[PET-OMat-S (machine-learned potential)] AlSc2GaN4 (Pm) (remark: doubtful: the cell and its end members may not have kept one structure): ΔE_mix vs. Pm GaAl3N4 and Pm GaSc3N4 = 62.08 meV atom⁻¹